First-principles data

Crystal	Space group	System	Method	Remark	Result
the aqueous oxidation of the Si-Si bond of Si(SiH3)F2-SiH3 (a cluster model of silicon) by H2O2	-	4 further explicit waters, etchant at 1 mol/L, multistep oxidation	ωB97M-V/SMD//B3LYP-D4	this method missed its lab check	electronic energy of the reactant complex relative to the separated reactants -29.5 kJ/mol; electronic energy of the first transition state relative to the separated reactants (Si-O forms and H transfer) -17.0 kJ/mol; electronic energy of the intermediate relative to the separated reactants (adduct) -23.4 kJ/mol; electronic energy of the second transition state relative to the separated reactants (Si-O forms, Si-Si breaks, O-O breaks and H transfer) 6.5 kJ/mol; electronic energy of the product complex relative to the separated reactants -587.3 kJ/mol
amorphous Ga2O3 (a-Ga2O3)	-	Ga atom (bonded to 4 O; 1.92 Å from the defect) at an O vacancy (charge +2; the missing O was bonded to 3 Ga; nearest metals Ga at 1.9 Å, Ga at 2.4 Å, Ga at 2.7 Å, Ga at 3.0 Å and Ga at 3.2 Å)	r²SCAN	not checked against measurements; a learned potential made the glass; without the cell's charged background, about 0.2 eV higher per unit of positive charge; with the core hole its sign may differ	initial-state Ga 1s binding-energy shift (relative to its element's mean in the defect-free film) 0.67 eV; initial-state Ga 1s binding-energy shift (relative to the same atom without the defect) 0.53 eV
α-Al2O3	R-3c	La on Al's site next to Zr on Al's site, charge +2, spin 1/2, about C1 symmetry, nucleus: Al with 6 O at 1.77 to 2.24 Å, 2.24 Å from the atom with the most spin	DD-PBE0 on HSE06 geometries	the isotropic part lacks core polarization	isotropic ²⁷Al hyperfine coupling a -22.2 MHz; axial ²⁷Al hyperfine coupling b (A∥ = a + 2b) 0.38 MHz
C_O + H near the interface of amorphous Al2O3 on amorphous In3GaZn2O8	-	a-In3GaZn2O8 side of interface 1, d = 5.3 Å	TASK	one site in one model; the glass itself may hold the carrier; the passivant doesn't stay bonded at the defect; includes a wider rearrangement of the stack; an unsure charge correction; its depth differs with its charge; the same calculation in HSE06 missed its lab check	transition level above valence band of amorphous In3GaZn2O8 (+7/+5) 1.48 eV
adsorbate-free Mo(110)	-	band of the umbrella of CH3 bonded to C (the higher in wavenumber of 2 such; 2 modes per cell) at the reacting site after the step Ru(dmbd)(CO)3 → Ru(dmbd)(CO)2* + CO* (dmbd = 2,3-dimethylbutadiene), cell area 1.1 nm²	rev-vdW-DF2	such values missed their lab check in r2SCAN+rVV10; the product may have lower forms	harmonic wavenumber (intensity-weighted mean) 1360 cm-1
monoclinic ZrO2	P21/c	Ge on Zr's site next to Sc on Zr's site, charge -1, atom: Sc with 7 O at 2.03 to 2.67 Å, part of the defect	r2SCAN ΔSCF	such values missed their lab check, which had only other elements	core-level Sc 2p binding-energy shift (relative to Sc on Zr's site at charge -1) 0.00 eV; initial-state part of the Sc 2p shift (relative to Sc on Zr's site at charge -1) 0.02 eV; final-state (screening) part of the Sc 2p shift (relative to Sc on Zr's site at charge -1) -0.02 eV
reaction SiHF3 + S(O)2(OH)(OOH) → H2SO4 + SiF3(OH) in aqueous solution	-	purely implicit solvation in pure water, undissociated molecules at 1 M	DLPNO-CCSD(T)/CBS//B3LYP-D4 plus ωB97M-V/SMD solvation	checked against only a few measurements	Gibbs energy of reaction at 25 °C -475.6 kJ/mol
COOH on C2H5-precovered Ru(0001) (4.9 C2H5/nm²)	-	surface cell area 1.02 nm²	RPBE//rev-vdW-DF2	the same calculation in rev-vdW-DF2 missed its lab check on clean surfaces; the layer has a lower arrangement that the search missed; the search may have missed a lower arrangement of the layer	formation energy (against H2O(g), CH4(g) and H2(g)) 2.33 eV; change in adsorption energy from the clean surface (positive if weaker) 0.45 eV